{"formula": "zinc scandium indium sulfide ZnScInS4", "sg": "Imma", "case": "(001) slab, half a plane of Zn termination above Sc2S4, from the bulk band edges", "xc": "HSE06", "ionization potential [eV]": 6.5}
{"formula": "double perovskite Ca2NiWO6", "case": "(010) slab, O termination above O, from the bulk band edges", "xc": "r2SCAN+U", "ionization potential [eV]": 6.8}
{"formula": "barium platinum sulfide BaPt2S3", "sg": "P4_12_12", "case": "(100) slab, Pt termination above S, from the bulk band edges", "xc": "r2SCAN", "ionization potential [eV]": 4.6}
{"formula": "Sr2Sn(Se4)(OH)6·6H2O", "sg": "P-1", "case": "(1-10) slab, H (out of OH3) termination above O, H, Sr, OH2 (out of OH3) and 2 O, from the bulk band edges", "xc": "HSE06", "ionization potential [eV]": 5.0}
{"formula": "Na3OCl", "sg": "Pm-3m", "case": "(100) surface, ending in Na2O over NaCl, from the bulk band edges", "xc": "r2SCAN", "ionization potential [eV]": 4.4}
{"formula": "Sr3Cu2Fe2O5S2", "sg": "I4/mmm", "case": "(101) slab, half a plane of Sr termination above O, from the bulk band edges", "xc": "r2SCAN", "ionization potential [eV]": 3.1}
{"formula": "cesium mercury oxide Cs2HgO2", "sg": "I4/mmm", "case": "(110) slab, Cs2HgO2 termination above Cs2HgO2, from the bulk band edges", "xc": "r2SCAN+rVV10", "ionization potential [eV]": 3.9}
{"formula": "Cu2AlBSe4", "sg": "I-4", "case": "(102) surface, ending in Se over Cu2AlBSe2, from the bulk band edges", "xc": "HSE06", "ionization potential [eV]": 5.9}
{"formula": "C32H28CaO14PbS4", "sg": "C2/m", "case": "(010) slab, 2 H termination above C2S, from the bulk band edges", "xc": "HSE06", "ionization potential [eV]": 5.8}
{"formula": "Ni2GaSbO6", "sg": "R3", "case": "(11-20) slab, O termination above O and O, from the bulk band edges", "xc": "r2SCAN+U", "ionization potential [eV]": 7.9}
{"formula": "zinc manganese fluoride ZnMn2F6", "sg": "P4_2/mnm", "case": "(100) slab, 3 F termination above ZnMn2, from the bulk band edges", "xc": "r2SCAN+U", "ionization potential [eV]": 7.2}
{"formula": "CuMg2(PO4)2", "sg": "P-1", "case": "(011) slab, Mg termination above O, from the bulk band edges", "xc": "r2SCAN", "ionization potential [eV]": 6.8}
{"formula": "copper indium gallium telluride Cu2InGaTe4", "sg": "I-4", "case": "(101) slab, Cu termination above Te, from the bulk band edges", "xc": "HSE06", "ionization potential [eV]": 5.1}
{"formula": "BaMn2F6", "sg": "P-31m", "case": "(10-11) surface, ending in F over F and Mn, from the bulk band edges", "xc": "HSE06", "ionization potential [eV]": 6.4}
{"formula": "chromium vanadium molybdenum oxide CrVMo2O6", "sg": "R3", "case": "(11-20) slab, O termination above O and O, from the bulk band edges", "xc": "HSE06", "ionization potential [eV]": 5.2}
{"formula": "BaTi2O5", "sg": "C2/m", "case": "(001) surface, ending in half a plane of Ba over O, from the bulk band edges", "xc": "r2SCAN", "ionization potential [eV]": 4.5}
{"formula": "ordered Mg0.75Zn0.25O", "sg": "Cmmm", "case": "(010) slab, MgZnO2 termination above Mg2O2, from the bulk band edges", "xc": "HSE06", "ionization potential [eV]": 6.2}
{"formula": "lithium niobium oxide Li7NbO6", "sg": "R3", "case": "(0001) slab, 3 Li termination above 3 O and Nb, from the bulk band edges", "xc": "HSE06", "ionization potential [eV]": 5.3}
{"formula": "SrBi2Se4", "sg": "R-3m", "case": "(0001) surface, ending in Se over Bi, from the bulk band edges", "xc": "HSE06", "ionization potential [eV]": 6.1}
{"formula": "NiScON", "sg": "P4/mmm", "case": "(110) slab, NiScON termination above NiScON, from the bulk band edges", "xc": "r2SCAN", "ionization potential [eV]": 3.8}
{"formula": "potassium plumbite", "sg": "P-1", "case": "(001) slab, K termination above Pb, from the bulk band edges", "xc": "HSE06", "ionization potential [eV]": 3.3}
{"formula": "calcium silver antimonide CaAgSb", "sg": "P6_3mc", "case": "(11-20) slab, CaAgSb termination above CaAgSb, from the bulk band edges", "xc": "HSE06", "ionization potential [eV]": 3.6}
{"formula": "Ba2Ag(PO4)2", "sg": "C2/m", "case": "(20-1) slab, Ba termination above O, from the bulk band edges", "xc": "r2SCAN", "ionization potential [eV]": 4.4}
{"formula": "lithium iron silicate", "sg": "Pmn2_1", "case": "(120) slab, Li termination above FeO, half a plane of O and LiO, from the bulk band edges", "xc": "HSE06", "ionization potential [eV]": 4.6}